DFT results

r2SCAN+rVV10 run on adsorbate-free Ru (0001) facet, C atom (bonded to O and 2 C, and to Ru of the surface; C-O 1.42 Å, C-C 1.44 to 1.50 Å, C-surface Ru 2.11 Å) of intact adsorbed hexafluoroacetylacetone (enol), surface coverage 0.99 nm⁻² finished: vertical offset Δz from the highest non-H atom of the pre-adsorption surface = 2.1 Å
r2SCAN+rVV10 run on H/Si(100)-(2×1) (1 ML, one H per dimer atom), Cl atom (bonded to Ta; Cl-Ta 2.25 Å) of intact adsorbed TaCl5, surface coverage 0.85 nm⁻² finished: vertical offset Δz from the highest non-H atom of the pre-adsorption surface = 5.4 Å
r2SCAN+rVV10 run on pristine α-Al₂O₃(0001), Cl atom (in Cl5Si2; bonded to Si, and to Al of the surface; Cl-Si 2.39 Å, Cl-surface Al 2.39 Å) of reacted Si2Cl6 (split into Cl5Si2 (on Al and O) and Cl (on Al)), surface coverage 0.73 nm⁻² (remark: other products may be lower) finished: vertical offset Δz from the highest non-H atom of the pre-adsorption surface = 2.2 Å
r2SCAN+rVV10 run on dried a-SiO₂ with strained, exposed Si atoms and 1.4 free OH groups per nm², O atom (bonded to C and Hf, and to Si of the surface; O-C 1.44 Å, O-Hf 2.14 Å, O-surface Si 1.75 Å) of intact adsorbed Hf(OMe)4, surface coverage 0.69 nm⁻² (remark: one small patch, and a learned potential made the glass; the surface is metastable, as it has a lower form; at best metastable, as a reacted form is lower) finished: vertical offset Δz from the highest non-H atom of the pre-adsorption surface = 0.2 Å